First-principles data

Ni-doped Σ9 (221)[1-10] symmetric tilt grain boundary in fcc Rh, taking the place of rhodium atoms, 1.15 solute atoms per square nanometre by PBEsol (remark: the functionals differ on the solute's moment) => Ni solute magnetic moment 0.00 Bohr magnetons